Calculated properties

hcp Ag (biaxially strained by +1.5% in the (11-20) plane) was studied in PBEsol, where its computed band gap equals 0.00 eV. When unstrained Ag (Fm-3m) is measured, the band gap is 0 eV (a metal, no gap). trigonal ordered AlTe0.5Se0.25S0.25 (P3m1) (at 8 GPa) was studied in MACE-MPA-0+D3(BJ) (machine-learned potential), where its softest optical mode frequency at q = 0 (negative if unstable) equals 37.91 1/cm. trigonal Cd3SeTe2 (P3m1) ([1-100] axis strained uniaxially by +0.5%) was studied in PBE (remark: doubtful: the gap is so narrow that the bands may be inverted), where its hole eff. mass (directional harmonic avg.) equals 0.107 m₀. Within PBE, HfCo3B2 (P6/mmm) is found to have a formation energy of -0.59 eV atom⁻¹. rhombohedral PbSiP2 (R3m) was studied in PBE+D3(BJ), where its formation energy equals 0.09 eV atom⁻¹. LiCa2LaTi4O12 (I4/mmm) (at 16 GPa) was studied in LDA (remark: doubtful), where its hole eff. mass (directional harmonic avg.) equals 1.866 m₀. Within PBE, rhombohedral NiCoGe4 (R-3m) (+1% strain along the [0001] axis, no transverse cell relaxation) is found to have an electronic density of states near the Fermi level (within about 0.2 eV) of 0.332 states/eV per atom. Within PBE, trigonal Co2DyAs2 (P3221) is found to have an a-axis length of 6.601 Å and a unit-cell edge length c of 6.860 Å.